ordered Zr₀.₅Ti₀.₅FeIrSi (P-4m2) was studied in revTPSS, where its density of states N(E) averaged over approximately EF ± 0.2 eV equals 0.480 states/eV per atom.
Mo4Ir2PtAg (Pmm2) (+2.25% biaxial strain in the (001) plane) was studied in r2SCAN-L, where its density of states N(E) averaged over approximately EF ± 0.2 eV equals 0.612 states/eV per atom.
Within HSE06, RuCu₃Al₃ (R3m) is found to have a density of states N(E) averaged over approximately EF ± 0.2 eV of 0.325 states/eV per atom.
Within optPBE-vdW, Zr₄SiN₅ (R-3m) (at 4 GPa) is found to have a density of states N(E) averaged over approximately EF ± 0.2 eV of 0.360 states/eV per atom.
Within r2SCAN+rVV10, SrGe₂P₂ (R-3m) is found to have a density of states N(E) averaged over approximately EF ± 0.2 eV of 0.038 states/eV per atom.
Within r²SCAN, Co₂PdFe₂ (C2/m) is found to have a density of states N(E) averaged over approximately EF ± 0.2 eV of 0.591 states/eV per atom, a spin polarization near the Fermi level of -60.46 % and a maximum atom-resolved spin moment of 2.928 μB.
Within HSE12s+SOC, SrZn₄Ge₃ (P4/mmm) is found to have a density of states N(E) averaged over approximately EF ± 0.2 eV of 0.133 states/eV per atom.
ordered NiSi₀.₅Ge₀.₅ (Fm-3m) (at 8 GPa) was studied in PBEsol, where its density of states N(E) averaged over approximately EF ± 0.2 eV equals 0.366 states/eV per atom and its average vF equals 6.576 10⁵ m/s.
Ca₃LaSe₄ (Cmmm) (-2.25% uniaxial strain along [010], other dimensions held) was studied in PBEsol, where its density of states N(E) averaged over approximately EF ± 0.2 eV equals 0.255 states/eV per atom, its ΔE vs. the undeformed cell equals 6.358 meV atom⁻¹ and its axial stress under uniaxial loading (tensile positive) equals -3.492 GPa.
Within AM05, RuPdAs (F-43m) is found to have a density of states N(E) averaged over approximately EF ± 0.2 eV of 0.444 states/eV per atom and an average vF of 6.465 10⁵ m/s.
V₅Ru₂Fe (I4/mmm) (-1% uniaxial strain along [001]) was studied in mBEEF, where its density of states N(E) averaged over approximately EF ± 0.2 eV equals 0.719 states/eV per atom.
Within PBEsol, Y₃PBi₂ (P-3m1) is found to have a density of states N(E) averaged over approximately EF ± 0.2 eV of 0.239 states/eV per atom.